Calculated properties

Q: What does r2SCAN+rVV10 give for Sb3Se2 (R-3m, no. 166)?
A: The magnetic moment is 0.00 μB/atom.

Q: What does r2SCAN+rVV10 give for Bi4Se5S (C2/m)?
A: The magnetic moment is 0.00 μB/atom.

Q: What does r2SCAN+rVV10 give for α-tungsten carbide?
A: The magnetic moment is 0.00 μB/atom.

Q: What does r2SCAN meta-GGA give for YGeTe3 (P21/m, no. 11)?
A: The magnetic moment is 0.00 μB/atom.